Within HSE06 hybrid DFT, NaCrN₂ [R3̄m] is found to have a theoretical band gap of 0.09 eV.